Q: What does HSE06 give for Cd3 Hg1 Mg2 S3 Te3 (P31m)?
A: The hole effective mass (harmonic mean over directions) is 0.372 m_e and the alloy formation enthalpy from the P3m1 parent compounds MgCdSTe and HgCdSTe is -0.349 meV/atom.

Task: estimate the PBEsol result for Mg4ZnS2Te3 (Imm2).
Answer: hole effective mass (harmonic mean over directions) 0.528 m_e, shear modulus (VRH average) 15.69 GPa, Young's modulus (Voigt–Reuss–Hill average) 42.23 GPa, highest Γ-point phonon frequency of the simulation cell 353.3 cm⁻¹, Poisson's ratio (Voigt–Reuss–Hill average) 0.346 and longitudinal sound velocity vl (polycrystalline) 4.259 km/s

Q: What does r2SCAN give for BaMg3O4 (Pm-3m) (remark: doubtful)?
A: The hole effective mass (harmonic mean over directions) is 0.635 m_e.

Q: What does PBEsol give for Au4 Br1 Cl1 K2 Rb4 (Imm2)?
A: The hole effective mass (harmonic mean over directions) is 0.255 m_e, the highest Γ-point phonon frequency of the simulation cell is 128.3 cm⁻¹ and the alloy formation enthalpy from the I4/mmm parent compounds Rb₆Au₄BrCl and K₆Au₄BrCl is 3.148 meV/atom.

Q: What does r2SCAN give for Au1 La1 O1 S1 (P4/nmm)?
A: The hole effective mass (harmonic mean over directions) is 0.563 m_e.

Task: estimate the PBEsol result for Ge3 S2 Sn3 Te4 (Cm) (remark: doubtful: the gap is so narrow that the bands may be inverted).
Answer: hole effective mass (harmonic mean over directions) 0.133 m_e

Q: What does r2SCAN give for Be1 Pb3 S2 Te2 (R3m)?
A: The hole effective mass (harmonic mean over directions) is 0.647 m_e.

Q: What does r2SCAN+D3(BJ)-ATM give for Br1 Cl5 Na2 Th1 (Cm) (remark: doubtful)?
A: The hole effective mass (harmonic mean over directions) is 2.876 m_e.

Q: What does r2SCAN give for Be1 Pb3 Sn2 Te6 (C2/m)?
A: The hole effective mass (harmonic mean over directions) is 0.227 m_e.

Q: What does PBEsol give for Cd1 I4 Zn1 (P222₁)?
A: The hole effective mass (harmonic mean over directions) is 0.650 m_e.

Task: estimate the TASK result for Bi1 Li1 O8 W2 (I4̄).
Answer: hole effective mass (harmonic mean over directions) 1.537 m_e

Q: What does PBEsol give for Ag1 K1 Mg1 Te2 (I4̄m2)?
A: The hole effective mass (harmonic mean over directions) is 0.744 m_e, the shear modulus (VRH average) is 8.67 GPa, the Young's modulus (Voigt–Reuss–Hill average) is 23.22 GPa, the elastic constant C11 is 54.54 GPa and the elastic constant C12 is 8.84 GPa.